Calculated properties

formula, space group, system, functional, remark, substitution energy [eV]
Ti2Sn3Se10, P-1, "Al at the Sn position (Al_{Sn}) (site 2 of 2), 1 in 6", r2SCAN+D3(BJ), -, -0.87
MgCd4S3Se2, Cm, "Bi substituting for Cd (next to 4 Se), 1 in 12", r2SCAN+rVV10, -, 2.27
Hf4RhAu, P4/mmm, "Y at the Hf position (Y_{Hf}) (13-fold site), 1 in 16", rev-vdW-DF2, doubtful: it includes the strain energy of another functional's geometry, 0.79
LN-type zinc metatitanate, -, "Pt at the Zn position (Pt_{Zn}), 1 in 8", vdW-DF-cx, doubtful: it includes the strain energy of another functional's geometry, 4.15
CsGaP, Immm, "Si at the P position (Si_{P}), 1 in 10", r²SCAN, -, 1.83
γ-molybdenum monocarbide, -, "Hf at the Mo position (Hf_{Mo}), 1 in 18", HSE, -, 0.91
LaCu4Ga6, P-6m2, "Si at the Ga position (Si_{Ga}) (12-fold site), 1 in 18", GGA-PBEsol, -, 0.39
Ta2WGe6, C222, "Ga substituting for Ge (next to 5 Ge, 2 Ta and 3 W), 1 in 24", GGA-PBEsol, -, -0.31
V6W5Mo, C2/m, "Ta at the W position (Ta_{W}) (site 2 of 3), 1 in 10", HSE, doubtful: it includes the strain energy of another functional's geometry, 0.27
kesterite Cu2ZnGeTe4, -, "Pt at the Cu position (Pt_{Cu}) (site 2 of 2), 1 in 8", MS0, doubtful: it includes the strain energy of another functional's geometry, 0.28
SiO2 (silica), I-42d, "Pb at the Si position (Pb_{Si}), 1 in 16", PBEsol+D3(BJ), doubtful: it includes the strain energy of another functional's geometry, 7.36
Sc5Si2Sb, Fmmm, "Zr at the Sc position (Zr_{Sc}) (4-fold site), 1 in 20", r2SCAN+SOC, doubtful: it includes the strain energy of another functional's geometry, 0.00
NbB2 (niobium diboride), P-3m1, "Bi at the Nb position (Bi_{Nb}), 1 in 18", r²SCAN, -, 8.69
alpha-lead dioxide, -, "S at the O position (S_{O}), 1 in 16", optPBE-vdW, doubtful: it includes the strain energy of another functional's geometry, 2.28
rock-salt PbSe, Fm-3m, "Ta substituting for Pb, 1 in 16", PET-OMat-S (machine-learned potential), -, 1.96
Sr3Mg4La, P4/mmm, "Na at the Sr position (Na_{Sr}) (8-fold site), 1 in 12", r²SCAN, -, 0.59